Calculated properties

Sr2ZrO4 (strontium zirconium oxide) (Pbam), (010) surface plane, slab thickness = 15.3 Å by DFT-PBEsol => calculated lowest direct bandgap 3.125 eV
Pd-Au-Al compound Pd3Au2Al (C2/m), neutral gold monovacancy (site 3 of 3), 36-atom supercell by MS-B86bl => density of states within about 0.4 eV of the Fermi energy 0.317 states/eV per atom
InAl2P2Sb (I-4m2), (100) surface, 8.2 Å film by DFT-PBEsol => E_vac − E_VBM 4.94 eV
IrCuB (iridium copper boride) (Fdd2), (010) surface plane, slab thickness = 9.9 Å by DFT-PBEsol => calculated bandgap 0.00 eV